Calculations on gaseous LaCl2(OtBu)⁻ (doublet, anion of: (tert-butoxo)dichlorolanthanum) with ωB97X-D3(BJ) yield a q_Hirshfeld(La) of 0.26 e, a q_Hirshfeld per Cl atom of -0.43 e, a q_Hirshfeld(OtBu) of -0.39 e, a Hirshfeld spin population ρ_spin(La) of 0.94, a Hirshfeld ρ_s per Cl atom of 0.01 and a Hirshfeld α − β electron population of the tBuO ligand of 0.03.
Calculations on gaseous LaCl3(NMe3)⁺ (doublet, in loosely held pieces, cation of: trichloro(trimethylamine)lanthanum) with ωB97X-D3(BJ) yield a q_Hirshfeld(La) of 0.99 e, a q_Hirshfeld per Cl atom of -0.28 e, a Hirshfeld spin population ρ_spin(La) of 0.00 and a Hirshfeld ρ_s per Cl atom of 0.00.